Calculated properties

With ωB97M-V//r2SCAN+rVV10, we obtain for the reaction O-H* + (O)2BCl* → (O)3B* + HCl (later ligand exchange; following O-H* + BCl3 → O-BCl2* + HCl and then O-H* + O-BCl2* → (O)2BCl* + HCl; the grafted B is bonded to two O of the surface) on non-crystalline SiO2 with 4.1 surface OH per nm² (1.45 nm² cell) (remark: r2SCAN+rVV10 missed its lab check on barriers; may be largely strain; one patch of a glass that a learned potential made) an Ea (relative to the path's starting point) of 1.96 eV and an Ea,rev (from adsorbed products) of 0.66 eV.